First-principles data

rutile SnO2 (P42/mnm), In on Sn's site next to N on O's site by hybrid DFT (HSE06) (remark: In_Sn–N_O(+4) may not be converged; N_O(+5) can rearrange into a lower defect; N_O(+5) may not be converged; the host may rearrange around N_O(+5)) => binding energy (positive means attraction) for p-type limit, E_F = E_v 2.74 eV
diamond cubic Si (Fd-3m), As on Si's site next to interstitial Ni by hybrid DFT (HSE06) => binding energy (positive means attraction) for p-type limit, E_F = E_v -0.13 eV, binding energy (positive means attraction) for E_F = E_v + E_g/2 -0.13 eV
HfSiO4 (I41/amd), F on O's site next to a vacancy of Si by hybrid DFT (HSE06) (remark: F_O–v_Si can rearrange into a lower defect; v_Si(-4) may not be converged; v_Si can rearrange into a lower defect) => binding energy (positive means attraction) for F_O⁺ + V_Si⁴⁻ ⇌ (F_O-V_Si)³⁻ 3.42 eV
wurtzite AlN (P6_3mc), beryllium at the aluminum position neighboring lithium at the aluminum position by hybrid DFT (HSE06) => binding energy (positive means attraction) for Be_Al⁰ + Li_Al⁺ ⇌ (Be_Al-Li_Al)⁺ 0.26 eV, binding energy (positive means attraction) for Be_Al⁰ + Li_Al⁰ ⇌ (Be_Al-Li_Al)⁰ 0.31 eV, binding energy (positive means attraction) for Be_Al⁻ + Li_Al⁰ ⇌ (Be_Al-Li_Al)⁻ 0.38 eV, binding energy (positive means attraction) for Be_Al⁻ + Li_Al⁻ ⇌ (Be_Al-Li_Al)²⁻ -0.11 eV, binding energy (positive means attraction) for Be_Al⁻ + Li_Al²⁻ ⇌ (Be_Al-Li_Al)³⁻ -1.11 eV
zircon-type ZrSiO4, phosphorus at the silicon position neighboring yttrium at the zirconium position by DFT (r2SCAN) => binding energy (positive means attraction) for P_Si⁺ + Y_Zr⁻ ⇌ (P_Si-Y_Zr)⁰ 0.44 eV, binding energy (positive means attraction) for P_Si⁻ + Y_Zr⁻ ⇌ (P_Si-Y_Zr)²⁻ -0.04 eV
m-HfO2, zirconium at the hafnium position neighboring a hafnium monovacancy by hybrid DFT (HSE06) (remark: the host may rearrange around Zr_Hf–v_Hf(0); the host may rearrange around v_Hf(0)) => binding energy (positive means attraction) for Zr_Hf⁰ + V_Hf⁰ ⇌ (Zr_Hf-V_Hf)⁰ 0.04 eV
quartz (SiO2) (P3_221), arsenic at the silicon position neighboring an oxygen monovacancy by DFT (r2SCAN) (remark: the host may rearrange around As_Si–v_O(+1)) => binding energy (positive means attraction) for As_Si⁺ + V_O⁰ ⇌ (As_Si-V_O)⁺ 2.88 eV
alpha-Al2O3 (R-3c), nitrogen at the oxygen position neighboring silicon at the aluminum position by hybrid DFT (HSE06) => binding energy (positive means attraction) for N_O²⁺ + Si_Al⁺ ⇌ (N_O-Si_Al)³⁺ -0.56 eV, binding energy (positive means attraction) for N_O⁺ + Si_Al⁺ ⇌ (N_O-Si_Al)²⁺ -0.07 eV, binding energy (positive means attraction) for N_O⁰ + Si_Al⁺ ⇌ (N_O-Si_Al)⁺ 0.39 eV, binding energy (positive means attraction) for N_O⁻ + Si_Al⁺ ⇌ (N_O-Si_Al)⁰ 1.08 eV, binding energy (positive means attraction) for N_O⁻ + Si_Al⁻ ⇌ (N_O-Si_Al)²⁻ 0.60 eV
HfZrO4 (Pc), Al on Zr's site next to La on Zr's site, an ordered alloy by hybrid DFT (HSE06) => binding energy (positive means attraction) for Al_Zr⁻ + La_Zr⁻ ⇌ (Al_Zr-La_Zr)²⁻ 0.15 eV
cubic Y2O3 (Ia-3), Al on Y's site next to Ca on Y's site by hybrid DFT (HSE06) (remark: the host may rearrange around Al_Y–Ca_Y(+1)) => binding energy (positive means attraction) for Al_Y²⁺ + Ca_Y⁻ ⇌ (Al_Y-Ca_Y)⁺ 0.83 eV
4H-SiC (P63mc), F on C's site next to Si on C's site by hybrid DFT (HSE06) => binding energy (positive means attraction) for F_C³⁺ + Si_C⁰ ⇌ (F_C-Si_C)³⁺ 0.24 eV, binding energy (positive means attraction) for F_C⁺ + Si_C⁰ ⇌ (F_C-Si_C)⁺ 1.42 eV, binding energy (positive means attraction) for F_C⁰ + Si_C⁰ ⇌ (F_C-Si_C)⁰ 1.51 eV, binding energy (positive means attraction) for F_C⁻ + Si_C⁰ ⇌ (F_C-Si_C)⁻ 1.51 eV
monoclinic ZrO2 (P21/c), La on Zr's site next to Sr on Zr's site by hybrid DFT (HSE06) (remark: the host may rearrange around La_Zr–Sr_Zr(0); the host may rearrange around La_Zr(+2); the host may rearrange around Sr_Zr(+2)) => binding energy (positive means attraction) for Fermi level at the host's own trapped hole's level 0.17 eV
beta-Si3N4 (P6_3/m), germanium at the silicon position neighboring phosphorus at the silicon position by PBE0 (remark: Ge_Si–P_Si(-5) has rearranged away from the named sites; some electrons of Ge_Si–P_Si(-5) may be the host's own; Ge_Si–P_Si(-5) may not be converged; some electrons of P_Si(-3) may be the host's own) => binding energy (positive means attraction) for Ge_Si²⁻ + P_Si³⁻ ⇌ (Ge_Si-P_Si)⁵⁻ -1.58 eV
cubic Sc2O3, zirconium at the scandium position neighboring a scandium monovacancy by hybrid DFT (HSE06) (remark: the host may rearrange around Zr_Sc–v_Sc(+1)) => binding energy (positive means attraction) for Zr_Sc⁺ + V_Sc⁰ ⇌ (Zr_Sc-V_Sc)⁺ 0.38 eV
diamond (C), substitutional aluminum atom neighboring a carbon interstitial by hybrid DFT (HSE06) (remark: the host may rearrange around Al_C–C_i(-3)) => binding energy (positive means attraction) for Al_C⁻ + C_i²⁻ ⇌ (Al_C-C_i)³⁻ 2.26 eV
β-Ga2O3 (C2/m), Be on Ga's site next to In on Ga's site by DFT (r2SCAN) => binding energy (positive means attraction) for Be_Ga⁺ + In_Ga⁰ ⇌ (Be_Ga-In_Ga)⁺ 0.11 eV, binding energy (positive means attraction) for Be_Ga⁰ + In_Ga⁰ ⇌ (Be_Ga-In_Ga)⁰ 0.10 eV, binding energy (positive means attraction) for Be_Ga⁻ + In_Ga⁰ ⇌ (Be_Ga-In_Ga)⁻ 0.08 eV
zinc-blende GaAs (F-43m), beryllium at the gallium position neighboring sulfur at the arsenic position by DFT (r2SCAN) => binding energy (positive means attraction) for Be_Ga⁻ + S_As⁺ ⇌ (Be_Ga-S_As)⁰ 0.43 eV
rutile TiO2 (P42/mnm), Mg on Ti's site next to interstitial H by hybrid DFT (HSE06) (remark: sensitive to the host's soft mode; the host may rearrange around Mg_Ti–H_i(+2)) => binding energy (positive means attraction) for Mg_Ti⁰ + H_i⁺ + h⁺ ⇌ (Mg_Ti-H_i)²⁺ 0.41 eV
2H-WSe2 (P6_3/mmc), molybdenum at the tungsten position neighboring nitrogen at the selenium position by hybrid DFT (HSE06) => binding energy (positive means attraction) for Mo_W⁰ + N_Se⁰ ⇌ (Mo_W-N_Se)⁰ -0.10 eV, binding energy (positive means attraction) for Mo_W⁰ + N_Se⁻ ⇌ (Mo_W-N_Se)⁻ -0.12 eV
Si2N2O (Cmc2_1), silicon monovacancy neighboring the hydrogen interstitial by PBE0 (remark: v_Si–H_i(-3) may not be converged; the host may rearrange around v_Si(-2); v_Si can rearrange into a lower defect) => binding energy (positive means attraction) for V_Si²⁻ + H_i⁻ ⇌ (V_Si-H_i)³⁻ 4.67 eV
wurtzite GaN, boron at the gallium position neighboring the fluorine interstitial by hybrid DFT (HSE06) (remark: B_Ga–F_i can rearrange into a lower defect; F_i can rearrange into a lower defect) => binding energy (positive means attraction) for B_Ga⁰ + F_i⁰ ⇌ (B_Ga-F_i)⁰ 1.27 eV, binding energy (positive means attraction) for B_Ga⁰ + F_i⁻ ⇌ (B_Ga-F_i)⁻ 0.12 eV
zinc-blende AlAs (F-43m), beryllium at the aluminum position neighboring beryllium at the aluminum position by DFT (r2SCAN) => binding energy (positive means attraction) for Be_Al⁻ + Be_Al⁻ ⇌ (Be_Al-Be_Al)²⁻ -0.39 eV
zincite (ZnO), lithium at the zinc position neighboring an oxygen monovacancy by hybrid DFT (HSE06) (remark: Li_Zn probably holds its hole too weakly here) => binding energy (positive means attraction) for Li_Zn⁻ + V_O²⁺ ⇌ (Li_Zn-V_O)⁺ 1.39 eV, binding energy (positive means attraction) for Li_Zn⁻ + V_O⁰ ⇌ (Li_Zn-V_O)⁻ 0.21 eV
bixbyite In2O3, silicon at the indium position neighboring an indium monovacancy by DFT (r2SCAN) (remark: the host may rearrange around Si_In–v_In(+2); the host may rearrange around v_In(+1)) => binding energy (positive means attraction) for Si_In⁺ + V_In⁺ ⇌ (Si_In-V_In)²⁺ 0.93 eV
ZnGaInO4 (P2/m), gallium-on-zinc antisite neighboring lithium at the zinc position, ordered alloy by hybrid DFT (HSE06) => binding energy (positive means attraction) for p-type limit, E_F = E_v -0.10 eV, binding energy (positive means attraction) for E_F = E_v + E_g/2 0.45 eV, binding energy (positive means attraction) for n-type limit, E_F = E_c 0.45 eV, binding energy (positive means attraction) for neutral defects 2.84 eV